Simulation summary

WN (Pm-3m), S migration by the interstitial mechanism, at rest S takes a site of N and pushes that atom out; DFT-r2SCAN (remark: not checked against measurements; the lowest interstitial has a host atom off its site, which may take a high barrier to reach; in the undisturbed crystal it would dissolve less, bind to vacancies more strongly and perhaps move faster; a lower path may have been missed); migration barrier for 3D diffusion without ZPE correction: 4.83 eV; migration energy for three-dimensional diffusion including zero-point energy: 4.81 eV
MoSi2 (I4/mmm, #139), diffusion of interstitial oxygen; r2SCAN+rVV10 on rescaled r2SCAN geometries (remark: not checked against measurements); migration barrier for 3D diffusion without ZPE correction: 0.93 eV; migration energy Em for three-dimensional diffusion including r2SCAN ZPE: 0.90 eV
TiSi (Pnma), I migration by the interstitial mechanism, at rest I takes a site of Si and pushes that atom out; DFT-r2SCAN (remark: not checked against measurements; the lowest interstitial has a host atom off its site, which may take a high barrier to reach; in the undisturbed crystal it would dissolve less, bind to vacancies much more strongly and perhaps move faster; the small cell strains the interstitial, raising its energy; the small cell strains the saddle, raising its energy); migration barrier for 3D diffusion without ZPE correction: 2.59 eV; migration energy for three-dimensional diffusion including zero-point energy: 2.59 eV
Pd (Fm-3m, #225), diffusion of interstitial helium; PBEsol on rescaled r2SCAN geometries (remark: not checked against measurements; run without spin, though r2SCAN would give the crystal moments); migration barrier for 3D diffusion without ZPE correction: 0.11 eV; migration energy Em for three-dimensional diffusion including r2SCAN ZPE: 0.07 eV